First-principles data

Co3Fe3Pd2Pt2 in Pmn2_1 (2 + 2 superlattice) was studied in EAM (force field), where its mean atomic volume equals 13 Å^3/atom.

Al2NbTi in P4/mmm (1 + 1 superlattice) was studied in BEEF-vdW, where its mean atomic volume equals 16 Å^3/atom.

SrO4 (strontium superoxide) in P2/m was studied in PBEsol (remark: doubtful: a reported test of magnetic order or of stability may not show what is said of it), where its mean interatomic distance between strontium and its 10 nearest neighbouring atoms equals 2.579 angstrom.

Within MACE-MPA-0 (machine-learned potential), AgCuCs3I in Pmma (2 + 2 superlattice) is found to have a formation energy per atom of -0.4 eV/atom.